## monoclinic CoGeNi<sub>3</sub>Si<sub>3</sub> (Pm), (010) plane strained biaxially by +3%, remaining dimensions unchanged
r2SCAN results
density of states N(E) averaged over approximately E<sub>F</sub> ± 0.2 eV: 0.298 states/eV per atom
strain energy: 24.01 meV atom⁻¹
mean in-plane normal stress in the tension-positive convention: 9.889 GPa

## hexagonal ReSTe (P-6m2), P = 8 GPa
r2SCAN results
density of states N(E) averaged over approximately E<sub>F</sub> ± 0.2 eV: 0.754 states/eV per atom

## cubic AlCuNi (F-43m), keeping the RuCuAl lattice
LDA results
density of states N(E) averaged over approximately E<sub>F</sub> ± 0.2 eV: 0.545 states/eV per atom
mean carrier speed at the Fermi energy: 7.060 10⁵ m/s
maximum spin magnetic moment on a single atom: 0.000 μ_B

## rhombohedral Al<sub>2</sub>GeTe<sub>4</sub> (R-3m)
r²SCAN+D3(BJ) results
density of states N(E) averaged over approximately E<sub>F</sub> ± 0.2 eV: 0.408 states/eV per atom

## AlB2-type CaGa<sub>2</sub>
PBE results
density of states N(E) averaged over approximately E<sub>F</sub> ± 0.2 eV: 0.484 states/eV per atom
mean carrier speed at the Fermi energy: 5.673 10⁵ m/s

## rhombohedral ordered In<sub>0.5</sub>Al<sub>0.5</sub>P<sub>0.25</sub>As<sub>0.75</sub> (R3m)
PBEsol results
density of states N(E) averaged over approximately E<sub>F</sub> ± 0.2 eV: 0.454 states/eV per atom

## B2 MgPd
PBE results
density of states N(E) averaged over approximately E<sub>F</sub> ± 0.2 eV: 0.429 states/eV per atom
directionally averaged bare plasma frequency: 7.501 eV
⟨ρλ⟩ (orientational average): 8.224 10⁻¹⁶ Ω m²

## orthorhombic Hf<sub>2</sub>N<sub>5</sub>NbTi<sub>2</sub> (Imm2)
PBEsol results
density of states N(E) averaged over approximately E<sub>F</sub> ± 0.2 eV: 0.419 states/eV per atom

## hexagonal CZr<sub>3</sub> (P6<sub>3</sub>22)
r2SCAN results
density of states N(E) averaged over approximately E<sub>F</sub> ± 0.2 eV: 0.837 states/eV per atom

## δ′-NNb (P6<sub>3</sub>/mmc), initial space group P63/mmc
r2SCAN results
density of states N(E) averaged over approximately E<sub>F</sub> ± 0.2 eV: 0.182 states/eV per atom
mean carrier speed at the Fermi energy: 4.626 10⁵ m/s

## Ta2NbMoC4 (R3m)
LDA results
density of states N(E) averaged over approximately E<sub>F</sub> ± 0.2 eV: 0.396 states/eV per atom

## MoCoSi (F-43m), on the lattice of HfCoSi
revPBE results
density of states N(E) averaged over approximately E<sub>F</sub> ± 0.2 eV: 1.282 states/eV per atom
mean carrier speed at the Fermi energy: 1.637 10⁵ m/s
maximum spin magnetic moment on a single atom: 0.581 μ_B

## tetragonal FeGeNi<sub>2</sub> (P4/mmm), (001) in-plane biaxial strain of +2%
LDA (VWN) results
remark: not the ground state
density of states N(E) averaged over approximately E<sub>F</sub> ± 0.2 eV: 0.902 states/eV per atom
mean carrier speed at the Fermi energy: 1.830 10⁵ m/s
near-E<sub>F</sub> spin polarization: -68.83 %
maximum spin magnetic moment on a single atom: 2.048 μ_B

## trigonal NbSSe (P-3m1), keeping the MoSSe lattice
GFN1-xTB (tight binding) results
remark: doubtful: it relaxed to a cell whose proportions differ from the given one's by over 8%
density of states N(E) averaged over approximately E<sub>F</sub> ± 0.2 eV: 1.564 states/eV per atom

## SnSeTe, sheet, on the lattice of WSeTe
WC results
density of states N(E) averaged over approximately E<sub>F</sub> ± 0.2 eV: 0.359 states/eV per atom

## cubic LiPt<sub>7</sub> (Fm-3m), [110] axis strained uniaxially by +1.6%
PBE results
density of states N(E) averaged over approximately E<sub>F</sub> ± 0.2 eV: 1.163 states/eV per atom
strain energy: 2.446 meV atom⁻¹
axial stress under uniaxial loading (tensile positive): 3.130 GPa

## B2 NiAl (Pm-3m)
r2SCAN results
density of states N(E) averaged over approximately E<sub>F</sub> ± 0.2 eV: 0.401 states/eV per atom
mean carrier speed at the Fermi energy: 7.313 10⁵ m/s

## cubic Ta (Im-3m)
PBE results
density of states N(E) averaged over approximately E<sub>F</sub> ± 0.2 eV: 1.347 states/eV per atom
mean carrier speed at the Fermi energy: 5.900 10⁵ m/s
polycrystalline shear modulus in the Voigt-Reuss-Hill approximation: 66.14 GPa
VRH Young's modulus: 178.4 GPa
elastic constant C<sub>11</sub>: 266.5 GPa
elastic constant C<sub>12</sub>: 162.0 GPa
experimental value: shear modulus 70 GPa, Young's modulus 186.33 GPa (0.08 mm wire), C11 267 GPa (single crystal, 300 K), C12 161 GPa (bcc)

## monoclinic Ge<sub>3</sub>Ni<sub>3</sub>PdSi (Pm), sheared by +3.38% between the [001] and [010] axes
PBEsol results
density of states N(E) averaged over approximately E<sub>F</sub> ± 0.2 eV: 0.311 states/eV per atom
strain energy: 3.776 meV atom⁻¹
shearing stress (τ): 2.655 GPa

## ZrVC2 (R-3m)
PBE results
density of states N(E) averaged over approximately E<sub>F</sub> ± 0.2 eV: 0.457 states/eV per atom
mean carrier speed at the Fermi energy: 3.930 10⁵ m/s

## orthorhombic Co<sub>7</sub>W (Pmm2)
PBE results
density of states N(E) averaged over approximately E<sub>F</sub> ± 0.2 eV: 1.055 states/eV per atom
near-E<sub>F</sub> spin polarization: -35.41 %
maximum spin magnetic moment on a single atom: 1.646 μ_B

## Ti2Mo2CN3 (P3m1), -0.5% uniaxial strain along [0001]
rev-vdW-DF2 results
remark: doubtful
density of states N(E) averaged over approximately E<sub>F</sub> ± 0.2 eV: 0.639 states/eV per atom
near-E<sub>F</sub> spin polarization: -10.56 %
maximum spin magnetic moment on a single atom: 0.374 μ_B

## Ni2In-type Cu<sub>2</sub>In
r2SCAN results
density of states N(E) averaged over approximately E<sub>F</sub> ± 0.2 eV: 0.200 states/eV per atom

## cubic AlCNi<sub>3</sub> (Pm-3m)
PBE results
density of states N(E) averaged over approximately E<sub>F</sub> ± 0.2 eV: 0.433 states/eV per atom
polycrystalline shear modulus in the Voigt-Reuss-Hill approximation: 76.60 GPa
VRH Young's modulus: 203.3 GPa
elastic constant C<sub>44</sub>: 53.43 GPa
speed of sound (shear waves, polycrystal): 3.393 km s⁻¹
Θ<sub>D</sub> (elastic): 513.2 K